Compound & Space group & Case & Functional & Result \\
\hline
monoclinic Ti3PtSi4 & Pm & +0.75% (010) biaxial strain & PBE & largest Pt–ligand distance in the first coordination shell 2.882 angstrom; (010) out-of-plane strain -0.667 % \\
monoclinic Pt3NiGeSi3 & Pm & +1.6% (001) biaxial strain & PBE & largest Pt–ligand distance in the first coordination shell 2.976 angstrom; (001) out-of-plane strain -1.654 % \\
monoclinic Pt3Se4Te2 & C2/m & P = 1 GPa & PBE & largest Pt–ligand distance in the first coordination shell 2.677 angstrom; volume change -3.724 % \\
PtNi3Si4 & Pm & +0.75% biaxial strain in the (001) plane & r2SCAN & largest Pt–ligand distance in the first coordination shell 2.775 angstrom; (001) out-of-plane strain -0.697 % \\
PdPtGeSi & Pm & -1% biaxial strain in the (001) plane & PBEsol & largest Pt–ligand distance in the first coordination shell 2.935 angstrom; (001) out-of-plane strain 1.072 % \\
orthorhombic IrPtCu9Al & Imm2 & -4.5% (001) biaxial strain & LDA & largest Pt–ligand distance in the first coordination shell 2.619 angstrom; (001) out-of-plane strain 6.596 % \\
monoclinic PtNiAl2 & P21 & -1.6% (010) biaxial strain & PBEsol & largest Pt–ligand distance in the first coordination shell 2.981 angstrom; (010) out-of-plane strain 1.363 % \\
FePtPdNi & Pmmm & -1% uniaxial strain along [010] & PBEsol & largest Pt–ligand distance in the first coordination shell 2.680 angstrom; mean ε_trans 0.388 % \\
orthorhombic PtNiSi2 & Pmn21 & +0.8% (100) biaxial strain & PBE & largest Pt–ligand distance in the first coordination shell 2.843 angstrom; (100) out-of-plane strain -0.978 % \\
Ru5Pt3 & Pmm2 & +2% uniaxial strain along [100] & PBE & largest Pt–ligand distance in the first coordination shell 2.877 angstrom; mean ε_trans -0.582 % \\
Pt10HgPbSi2 & Pmmm & -0.5% biaxial strain in the (100) plane & PBEsol & largest Pt–ligand distance in the first coordination shell 2.923 angstrom; (100) out-of-plane strain 0.641 % \\
PtNiGe2 & P21/m & -0.75% biaxial strain in the (001) plane & PBEsol & largest Pt–ligand distance in the first coordination shell 2.971 angstrom; (001) out-of-plane strain 0.881 % \\